Simulation summary

PBE0-D3(BJ)/SMD//B3LYP-D4 run on the aqueous cleavage of the Si-N bond of Si(CH3)2(NH2)-NHSiH3 (a cluster model of SiCN) by HO2⁻ (keeping its O-O bond), 3 further explicit waters, etchant at 1 mol/L, associative path (remark: this method missed its lab check; the change with temperature is unreliable; ωB97M-V's Si-N barriers are far below those from measured etch rates) finished: log10 of the Eyring rate constant per bond (s⁻¹) at 80 °C and 1 M etchant = -0.1
HSE06 run on rutile SnO2 (P42/mnm), Ga on Sn's site next to In on Sn's site, in its lowest form at each charge (remark: the pair may not be bound; not checked against measurements) finished: transition level ε(1-/2-) measured from the VBM = 1.35 eV, dε(-1/-2)/dP, referenced to the VBM = 0 meV/GPa, pressure coefficient of the energy separation from the (-1/-2) level up to the CBM = 55 meV/GPa